Compound, System, Theory, Remark, "Pd 3d5/2 core-level binding energy (CLBE, Fermi-level reference, aligned to one measured peak) [eV]", XPS chemical shift of Pd 3d5/2 from the substrate component [eV], "Pd 3d5/2 XPS shift due to initial-state effects, measured from the substrate's own peak [eV]", Final-state contribution to the Pd 3d5/2 core-level shift relative to the substrate peak [eV]
pristine Pd(111), "surface Pd atom (bonded to 9 Pd, and to C of the adsorbate; 0.2 Å above the adsorbate-free surface's top heavy atom) beside intact adsorbed pyridine, areal coverage of 0.95 per square nanometer", r²SCAN ΔSCF on r²SCAN+rVV10 geometries, "its lab check passed, but had no case like this", 335.42, 0.33, -0.09, 0.42